Computed values

| crystal | space group | functional | result | experimental value |
|---|---|---|---|---|
| FeCo<sub>4</sub>Si<sub>2</sub> | R-3m, #166 | PET-OMat-S (machine-learned potential) | compression modulus 196 GPa | - |
| Pb<sub>7</sub>STe<sub>6</sub> | R-3m, #166 | PBEsol | computed E<sub>g</sub> 0.52 eV | - |
| Ag<sub>5</sub>Ni<sub>3</sub> | P2/m, #10 | r2SCAN | average volume per atom 14.6 A^3/atom | - |
| RaPb<sub>2</sub>P<sub>2</sub> | P-3m1, #164 | r2SCAN | reciprocal of the direction-averaged inverse hole effective mass 0.460 m_e | - |
| AgAlSTe | I212121 | PET-OMat-S (machine-learned potential) | compression modulus 44 GPa | - |
| Nb<sub>2</sub>V<sub>2</sub>C<sub>3</sub>N | R-3m, #166 | PBEsol | computed E<sub>g</sub> 0.00 eV | - |
| Cu<sub>3</sub>SbS<sub>4</sub> | P-43m, #215 | PBEsol | volumetric mass density 4.753 g/cc; mean nearest-neighbour distance 2.395 Å; unit-cell edge length a 5.360 Å; average Sb-site bond length (4 nearest neighbors) 2.489 Å | Cu3SbS4 (famatinite, I-42m): density 4.58 g/cm³ |
| SiBiSe<sub>3</sub> | R-3, #148 | optPBE-vdW | E<sub>form</sub> -0.42 eV atom⁻¹ | - |